First-principles data

At the PBE0-D3(BJ)//ωB97X-D3(BJ) level, the gas-phase dissociative electron attachment e⁻ + HfF3(NMe2) → HfF3⁻ + NMe2 (remark: not checked against measurements) shows a thermochemical threshold at 0 K of 2.85 eV. At the CCSD(T)//ωB97X-D3(BJ) level, the gas-phase ion-pair formation e⁻ + ZrCl(OH) → Zr(OH)⁺ + Cl⁻ + e⁻ (remark: not checked against measurements; a ground state's spin is unsure) shows a thermochemical threshold at 0 K of 7.86 eV. At the PBE0-D3(BJ)//ωB97X-D3(BJ) level, electron-impact cracking of BeF2 gas to BeF⁺ + F + 2e⁻ (remark: not checked against measurements) shows a thermochemical threshold at 0 K of 16.11 eV. At the optB88-vdW//r2SCAN+rVV10 level, the reaction Ru(tmm)(CO)3 → Ru(tmm)(CO)2* + CO (Ru(tmm)(CO)3 = tricarbonyl(trimethylenemethane)ruthenium) at a full inhibitor layer of ethanol (bound by EtOH + OH* → C2H5O* + H2O; 4.1 per nm²), less one molecule per cell, on amorphous TiO2 surface bearing 4.1 OH groups per nm² (1.46 nm² cell) (remark: not checked against measurements; an unconfirmed saddle; one patch of a glass that a learned potential made) shows a ΔETS (vs. separated reactants) of 0.81 eV, an Ea from the adsorbed state of 1.62 eV and a change in transition-state energy due to the inhibitor (inhibited − uninhibited, most favorable site on each) of 0.09 eV. At the r2SCAN-D4/SMD//B3LYP-D4 with 12 explicit outer waters level, the acid dissociation [VOF3(H2O)2] ⇌ [VOF3(OH)(H2O)]⁻ + H⁺ in water (remark: the same calculation in ωB97M-V/SMD missed its lab check; the method's mean absolute error on like measurements is 2.6 log units) shows an acidity constant pK_a at 25 °C of 1.0. At the DD-PBE0 on HSE06 geometries level, a substitutional Fe impurity at the Si site (FeSi) in 4H-carborundum (P6_3mc, #186) (4H polytype, charge -2, spin 2, on the hexagonal site of Si, about Cs symmetry, nucleus: Si with 4 C at 1.82 to 1.91 Å, 3.07 Å from the atom with the most spin, mean of 2 alike, the lower in isotropic coupling's size of 2 such) (remark: sensitive to the k-mesh) shows a Voronoi atomic spin population ρ of 0.017 electrons. According to RPBE//rev-vdW-DF2, the conversion of adsorbed AlI3 and adsorbed ScI3 into adsorbed AlI4 and adsorbed ScI2 on Al/Sc-terminated Al3Sc(111) (remark: this method puts whole depositions too far uphill) has a reaction energy at infinite separation of the adsorbed species of 1.41 eV. At the DFT (r2SCAN) level, Ga on Hf's site next to interstitial H in HfZrO4 (Pc) (polar orthorhombic phase, Hf and Zr in alternate (001) planes, charge 0, C1 symmetry, atom: the defect's H, with 1 O, 1 Zr and 1 Hf as neighbours) shows an ωE (stiffest axis, all other atoms clamped) of 3364 1/cm, a middle principal Einstein frequency of the atom with the rest of the lattice held fixed of 1080 1/cm and an Einstein wavenumber along the softest principal axis (all other atoms fixed) of 611 1/cm. At the scalar-relativistic MP2 level, a pair of neutral Cl atoms in vacuum (lowest electronic state found, spin-unrestricted) (remark: less sure, as one determinant describes the pair poorly; unlike r2SCAN's) shows an excess of α over β electrons at an interatomic distance of 0.25 Å of 0.00 and an excess of α over β electrons at an interatomic distance of 0.3 Å of 0.00. According to r2SCAN+rVV10//rev-vdW-DF2, the reaction AlCpCl* → Al(Cp)* + Cl* on Al-terminated Al3Ta(110) (remark: this method puts whole depositions too far uphill) has a reaction energy at infinite separation of the adsorbed species of 0.49 eV. According to DFT-PBEsol, erbium-doped AlN, hexagonal BN-like polymorph with planarity enforced, 41.7% cation-site doping (stress-free, one quasi-random Al28Er20N48 cell) (remark: not checked against measurements) has an energy relative to the wurtzite phase of 122.3 meV per formula unit. At the r2SCAN on HSE06 geometries level, Cu on Zn's site in wurtzite ZnO (P63mc) (charge 0, spin 1/2, about Cs symmetry, nucleus: Zn with 4 O at 1.97 Å, 3.23 Å from the atom with the most spin) (remark: its structure isn't quite that of the measured centre) shows a ⁶⁷Zn quadrupolar coupling constant CQ of 1.63 MHz and a Voronoi atomic spin population ρ of 0.004 electrons. At the rev-vdW-DF2 level, the conversion of cyclo[C(CH2)CHCHCHCH]* to cyclo[C(CH)CHCHCHCH]* + H* over PtSi(011) (Si-terminated, axes chosen so that b < a < c) (remark: not checked against measurements) shows a reaction energy at infinite separation of the adsorbed species of 0.58 eV. At the r2SCAN+rVV10 level, a free-standing (100) film of 4 cation layers cut from antipolar orthorhombic (Pbca) HfO2 (indexed on a 10.0 × 5.2 × 5.0 Å cell, bare) (remark: not checked against measurements; it may have no barrier to the lower form; only metastable; the k-mesh can miss a band edge) shows a mean ionization potential (IP) of the top and bottom surfaces of 7.45 eV, an EA (average of both surfaces) of 3.14 eV and a theoretical bandgap (counting any surface states) of 4.31 eV. At the RPBE//rev-vdW-DF2 level, cyclo[C(CCH3)CCHCHCH] adsorbed on Si-terminated CoSi2(111) (remark: the same calculation in rev-vdW-DF2 missed its lab check) shows a formation energy with CH4(g) and H2(g) as reference states of 9.73 eV. At the DD-PBE0 on r2SCAN geometries level, an added Li atom in a-SiCN:H (H content 21 at.%) (charge 0, mean over cells) (remark: not checked against measurements; the glass is a bond-switching model; charge or spin leaves the guest in some cells; the guest binds to a flaw of the glass in some cells) shows a migration barrier over 10 Å from the lowest-energy site of 1.29 eV.